First-principles data

HSE12+SOC run on ordered In0.75Al0.25Sb0.25As0.75 (space group Pmm2), with the lattice vectors of In3AlSbP3 finished: calculated minimum direct energy gap = 1.230 eV
HISS run on BeZnSnSiP4 (space group I-4), on the lattice of BeCdSnSiP4 finished: calculated minimum direct energy gap = 2.418 eV
HSE06 run on GaN4Sc2Y (space group Pmmm) finished: calculated minimum direct energy gap = 1.606 eV
PBEsol run on BiCdI6Rb (space group P312), at 4.5 GPa finished: calculated minimum direct energy gap = 2.433 eV
LC-ωPBE run on CdCu2GeS3Se (space group Cm) finished: calculated minimum direct energy gap = 6.217 eV
WC run on ordered Mg0.5Cd0.5S0.5Te0.5 (space group R3m) finished: calculated minimum direct energy gap = 0.702 eV
HSE06 run on Mg2Cd3S5 (space group R-3m) finished: calculated minimum direct energy gap = 2.417 eV
LDA run on BrHILa (space group R3m), at 1.5 GPa finished: calculated minimum direct energy gap = 3.064 eV
GW (G₀W₀@r²SCAN) run on ordered Sc0.5Ga0.25Al0.25N (space group P2/m), [100] axis strained uniaxially by +1% finished: calculated minimum direct energy gap = 2.392 eV
evGW@r²SCAN run on Al2Bi3GaH3Rb3 (space group R3) finished: calculated minimum direct energy gap = 1.115 eV
WC run on CsHS (cesium bisulfide) (space group P21/m) finished: calculated minimum direct energy gap = 3.173 eV
HSE06 run on Al2N4ScY (space group P2/m) finished: calculated minimum direct energy gap = 1.812 eV
PBEsol run on ordered AlAs0.5Sb0.5 (space group P3m1), -0.5% equibiaxial strain in (0001) finished: calculated minimum direct energy gap = 0.337 eV
PBEsol run on AgAlCl6Rb2 (space group Fm-3m) finished: calculated minimum direct energy gap = 2.043 eV
HLE16 run on Li2GeS3 (lithium metathiogermanate) (space group Cc) finished: calculated minimum direct energy gap = 2.910 eV
r2SCAN run on 2H-WTe2 (space group P63/mmc), -0.8% uniaxial strain along [0001] finished: calculated minimum direct energy gap = 1.061 eV